Computed values

monoclinic TiSi7C8 in Cm, neutral C-on-Si antisite defect (CSi) (site 5 of 7), vs. pure elements, 64 atoms/cell
functional: HSE06 hybrid DFT
formation energy: 4.03 eV

MgCd2ZnS4 in R3m, neutral Cd vacancy (site 1 of 2), 32-atom cell, from the pure elements
functional: OFR2
remark: doubtful: it includes the strain energy of another functional's geometry
formation energy: 4.15 eV

monoclinic Ag2Y3Si4 in C2/m, neutral Y-site vacancy (VY) (site 1 of 2), vs. pure elements, 27 atoms/cell
functional: DFT-LDA
remark: doubtful: it includes the strain energy of another functional's geometry
formation energy: 4.20 eV

tetragonal CuPt3Sc2Si4 in P-4m2, neutral native Si interstitial (Si_i), vs. pure elements, 40 atoms/cell
functional: HSE06 hybrid DFT
remark: doubtful: it includes the strain energy of another functional's geometry
formation energy: 2.20 eV

SrRuSi3 in I4mm, neutral Ru vacancy, 25-atom cell, from the pure elements
functional: DFT (PBEsol)
formation energy: 1.97 eV

trigonal In3As2Sb in P-3m1, neutral As-on-In antisite defect (AsIn) (next to 6 As), vs. pure elements, 24 atoms/cell
functional: HSE06 hybrid DFT
remark: doubtful: it includes the strain energy of another functional's geometry
formation energy: 0.70 eV

monoclinic GaZnMg6 in C2/m, neutral Mg-on-Zn antisite defect (MgZn), vs. pure elements, 32 atoms/cell
functional: HSE06 hybrid DFT
remark: doubtful: it includes the strain energy of another functional's geometry
formation energy: 0.12 eV

triclinic In7As6Sb in P1, neutral In-site vacancy (VIn) (site 1 of 7), vs. pure elements, 28 atoms/cell
functional: mBEEF
remark: doubtful: it includes the strain energy of another functional's geometry
formation energy: 3.44 eV

triclinic SnGe13 in P1, neutral native Sn interstitial (Sn_i), in the tin-rich limit, using a cell of 28 atoms
functional: optB88-vdW
remark: doubtful: it includes the strain energy of another functional's geometry
formation energy: 4.45 eV

trigonal TiHf3SSe7 in P3m1, neutral Li at an interstitial site (Li_i), vs. pure elements, 36 atoms/cell
functional: r²SCAN+D3(BJ)-ATM+SOC
remark: doubtful: it includes the strain energy of another functional's geometry
formation energy: -1.63 eV

tetragonal phosphonium bromide in P4/nmm, neutral native H interstitial (H_i), vs. pure elements, 48 atoms/cell
functional: PET-OMat-S+D3(BJ) (machine-learned potential)
formation energy: 0.56 eV

TiCu2Al3 in Pm, neutral Cu vacancy (11-fold site), 24-atom cell, from the pure elements
functional: MS-B86bl
remark: doubtful: it includes the strain energy of another functional's geometry
formation energy: 1.56 eV